First-principles data

LAK on r²SCAN geometries predicts that R3m InGaZnO4 with 11.1% of the Ga atoms replaced by Hf (1.4×10²¹ cm⁻³) (crystal with separate Ga and Zn layers, neutral dopants in a periodic supercell, undoped r2SCAN lattice parameters, without SOC) (remark: not checked against measurements) has a number of free electrons per dopant of 1.
TASK on r²SCAN geometries gives Si-doped β-Ga2O3 (C2/m, 4.17% of Ga sites substituted, 1.6×10²¹ cm⁻³) (charge-neutral periodic doping, site bonded to 4 oxygen atoms, cell fixed to the undoped r2SCAN lattice, dopant site symmetry m, no spin-orbit interaction) (remark: not checked against measurements) a number of free electrons per dopant of 1.
HSE06 on r²SCAN geometries predicts that heavily doped GaAs (F-43m) with 3.7% substitution of As by Se ([Se] = 8.1×10²⁰ cm⁻³) (without spin-orbit coupling, periodic arrangement of neutral dopant atoms, undoped bulk r2SCAN cell dimensions) (remark: not checked against measurements) has a number of free electrons per dopant of 1 and a calculated band gap of the undoped host of 1.318 eV.
HSE06 on r²SCAN geometries predicts that Ge-doped β-Ga2O3 (C2/m, 4.17% of Ga sites substituted, 1.6×10²¹ cm⁻³) (charge-neutral periodic doping, site bonded to 4 oxygen atoms, cell fixed to the undoped r2SCAN lattice, dopant site symmetry m, no spin-orbit interaction) (remark: not checked against measurements; another form is close in energy, and other methods may prefer it) has a number of free electrons per dopant of 1.
LAK on r²SCAN geometries predicts that InGaZnO4 (R3m) with H on 1.56% of the O sites (7.7×10²⁰ cm⁻³) (crystal with Ga and Zn in separate layers, periodic array of neutral dopants, site beside 1 Ga and 3 Zn, at the undoped r2SCAN lattice, no spin-orbit coupling) (remark: not checked against measurements) has a number of free electrons per dopant of 1.
TASK on r²SCAN geometries predicts that heavily doped SiGe (F-43m) with 3.12% substitution of Si by Bi ([Bi] = 7.3×10²⁰ cm⁻³) (ordered-alloy model without spin-orbit coupling, periodic arrangement of neutral dopant atoms, undoped bulk r2SCAN cell dimensions) (remark: not checked against measurements) has a number of free electrons per dopant of 1.
LAK on r²SCAN geometries gives SnO2 (P42/mnm) with F on 2.08% of the O sites (1.1×10²¹ cm⁻³) (periodic array of neutral dopants, at the undoped r2SCAN lattice, no spin-orbit coupling) (remark: not checked against measurements) a number of free electrons per dopant of 1.
LAK on r²SCAN geometries gives SnO2:W (P42/mnm, 6.25% of the Sn sublattice, [W] = 1.7×10²¹ cm⁻³) (without spin-orbit coupling, periodic arrangement of neutral dopant atoms, undoped bulk r2SCAN cell dimensions) (remark: not checked against measurements; one dopant per cell can't show mixed charge states; dopant states pin the Fermi level, so the carrier count is an estimate) a number of free electrons per dopant of 0.34.
LAK on r²SCAN geometries predicts that R3m InGaZnO4 with 11.1% of the Zn atoms replaced by Sb (1.4×10²¹ cm⁻³) (crystal with separate Ga and Zn layers, neutral dopants in a periodic supercell, undoped r2SCAN lattice parameters, without SOC) (remark: not checked against measurements; one dopant per cell can't show mixed charge states) has a number of free electrons per dopant of 1.
LAK on r²SCAN geometries predicts that a 3C-SiC crystal (F-43m) with 3.0×10²¹ nitrogen atoms per cubic centimeter incorporated on 6.25% of its carbon sites (without spin-orbit coupling, periodic arrangement of neutral dopant atoms, undoped bulk r2SCAN cell dimensions) (remark: not checked against measurements) has a number of free electrons per dopant of 1.
r²SCAN gives hexagonal ZnO (P63mc) with Si substituting for 6.25% of the Zn atoms (2.6×10²¹ cm⁻³) (without spin-orbit coupling, periodic arrangement of neutral dopant atoms, undoped bulk r2SCAN cell dimensions) (remark: not checked against measurements) a number of free electrons per dopant of 2.
HSE06 on r²SCAN geometries predicts that R3m InGaZnO4 with 25% of the Zn atoms replaced by Y (3.1×10²¹ cm⁻³) (crystal with separate Ga and Zn layers, neutral dopants in a periodic supercell, undoped r2SCAN lattice parameters, without SOC) (remark: not checked against measurements) has a number of free electrons per dopant of 1 and a calculated band gap of the undoped host of 2.996 eV.
TASK on r²SCAN geometries predicts that 4H-SiC (space group P6₃mc) with 0.781% of the C atoms replaced by N (3.8×10²⁰ cm⁻³) (neutral dopant in a periodic supercell, hexagonal site with 4 Si neighbors, undoped r2SCAN lattice parameters, 3m site symmetry, without SOC) (remark: not checked against measurements; another form is close in energy, and other methods may prefer it) has a number of free electrons per dopant of 1.
r²SCAN on r²SCAN+rVV10 geometries predicts that substitutionally doped 2H-MoS2 (P63/mmc, Re on Mo, site fraction 12.5%, N_Re = 2.3×10²¹ cm⁻³) (ordered uncharged dopants in a bulk layered crystal, r2SCAN+rVV10-optimized lattice of the undoped material, spin-orbit effects ignored) (remark: not checked against measurements) has a number of free electrons per dopant of 1.
LAK on r²SCAN geometries predicts that Sb-doped SiGe (F-43m, 6.25% of Si sites substituted, 1.5×10²¹ cm⁻³) (ordered-alloy model without spin-orbit coupling, periodic arrangement of neutral dopant atoms, undoped bulk r2SCAN cell dimensions) (remark: not checked against measurements) has a number of free electrons per dopant of 1.
TASK on r²SCAN geometries gives heavily doped SiGe (F-43m) with 1.56% substitution of Ge by Bi ([Bi] = 3.7×10²⁰ cm⁻³) (ordered-alloy model without spin-orbit coupling, periodic arrangement of neutral dopant atoms, undoped bulk r2SCAN cell dimensions) (remark: not checked against measurements) a number of free electrons per dopant of 1.
r²SCAN predicts that S-doped GaN (P63mc, 1.39% of N sites substituted, 6.1×10²⁰ cm⁻³) (without spin-orbit coupling, periodic arrangement of neutral dopant atoms, undoped bulk r2SCAN cell dimensions) (remark: not checked against measurements) has a number of free electrons per dopant of 1.
r²SCAN predicts that SiGe (F-43m) with P on 6.25% of the Ge sites (1.5×10²¹ cm⁻³) (ordered alloy, periodic array of neutral dopants, at the undoped r2SCAN lattice, no spin-orbit coupling) (remark: not checked against measurements) has a number of free electrons per dopant of 1.
r²SCAN predicts that InGaZnO4 (R3m) with Zr on 11.1% of the Ga sites (1.4×10²¹ cm⁻³) (crystal with Ga and Zn in separate layers, periodic array of neutral dopants, at the undoped r2SCAN lattice, no spin-orbit coupling) (remark: not checked against measurements) has a number of free electrons per dopant of 1.
TASK on r²SCAN geometries gives InAs (F-43m) with Si on 3.7% of the In sites (6.6×10²⁰ cm⁻³) (periodic array of neutral dopants, at the undoped r2SCAN+rVV10 lattice, no spin-orbit coupling) (remark: not checked against measurements) a number of free electrons per dopant of 1.
LAK on r²SCAN geometries gives Se-doped InAs (F-43m, 6.25% of As sites substituted, 1.1×10²¹ cm⁻³) (non-SOC calculation, ordered array of charge-neutral dopants, undoped r2SCAN+rVV10 cell parameters) (remark: not checked against measurements) a number of free electrons per dopant of 1.
TASK on r²SCAN geometries gives InAs (F-43m) with Se on 1.56% of the As sites (2.8×10²⁰ cm⁻³) (periodic array of neutral dopants, at the undoped r2SCAN+rVV10 lattice, no spin-orbit coupling) (remark: not checked against measurements) a number of free electrons per dopant of 1.
HSE06 on r²SCAN geometries predicts that InGaZnO4 (R3m) with Hf on 11.1% of the In sites (1.4×10²¹ cm⁻³) (crystal with Ga and Zn in separate layers, periodic array of neutral dopants, at the undoped r2SCAN lattice, site symmetry m, no spin-orbit coupling) (remark: not checked against measurements; another form is close in energy, and other methods may prefer it) has a number of free electrons per dopant of 1.
TASK on r²SCAN geometries predicts that In2O3:Zr (Ia-3, [Zr] = 9.5×10²⁰ cm⁻³, 3.12% of In sites) (neutral impurity under periodic boundary conditions, site surrounded by 6 O, site-symmetry group 2, cell held at the undoped r2SCAN lattice, without spin-orbit coupling) (remark: not checked against measurements; another form is close in energy, and other methods may prefer it) has a number of free electrons per dopant of 1.
LAK on r²SCAN geometries predicts that a 3C-SiC crystal (F-43m) with 1.5×10²¹ nitrogen atoms per cubic centimeter incorporated on 3.12% of its carbon sites (without spin-orbit coupling, periodic arrangement of neutral dopant atoms, undoped bulk r2SCAN cell dimensions) (remark: not checked against measurements) has a number of free electrons per dopant of 1.
TASK on r²SCAN geometries gives Cl-substituted beta-Ga2O3 (C2/m, O-site fraction 1.11%, dopant concentration 6.3×10²⁰ cm⁻³) (periodic array of neutral dopants, site beside 3 Ga (1 of them tetrahedral), at the undoped r2SCAN lattice, no spin-orbit coupling) (remark: not checked against measurements) a number of free electrons per dopant of 1.
TASK on r²SCAN geometries gives Si-substituted beta-Ga2O3 (C2/m, Ga-site fraction 1.67%, dopant concentration 6.3×10²⁰ cm⁻³) (ordered array of neutral impurities, 4 nearest-neighbor O, pure host's r2SCAN lattice, spin-orbit coupling neglected) (remark: not checked against measurements) a number of free electrons per dopant of 1.
r²SCAN predicts that R3m InGaZnO4 with 11.1% of the Ga atoms replaced by Ti (1.4×10²¹ cm⁻³) (crystal with separate Ga and Zn layers, neutral dopants in a periodic supercell, undoped r2SCAN lattice parameters, without SOC) (remark: not checked against measurements; one dopant per cell can't show mixed charge states) has a number of free electrons per dopant of 1.
HSE06 on r²SCAN geometries predicts that heavily doped GaAs (F-43m) with 3.7% substitution of Ga by Si ([Si] = 8.1×10²⁰ cm⁻³) (without spin-orbit coupling, periodic arrangement of neutral dopant atoms, undoped bulk r2SCAN cell dimensions) (remark: not checked against measurements) has a number of free electrons per dopant of 1 and a calculated band gap of the undoped host of 1.318 eV.
r²SCAN predicts that InGaZnO4 (R3m) doped with silicon to 7.7×10²⁰ atoms/cm³ (6.25% of the zinc sites) (crystalline, Ga and Zn in distinct layers, ordered neutral dopants, lattice constants fixed at pristine r2SCAN values, dopant site symmetry m, SOC neglected) (remark: not checked against measurements) has a number of free electrons per dopant of 2.
LAK on r²SCAN geometries gives Si (Fd-3m) doped with 1.56 at.% substitutional Bi (7.7×10²⁰ cm⁻³) (without spin-orbit coupling, periodic arrangement of neutral dopant atoms, undoped bulk r2SCAN cell dimensions) (remark: not checked against measurements) a number of free electrons per dopant of 1.
TASK on r²SCAN geometries predicts that Si (Fd-3m) doped with 1.85 at.% substitutional Bi (9.2×10²⁰ cm⁻³) (without spin-orbit coupling, periodic arrangement of neutral dopant atoms, undoped bulk r2SCAN cell dimensions) (remark: not checked against measurements) has a number of free electrons per dopant of 1.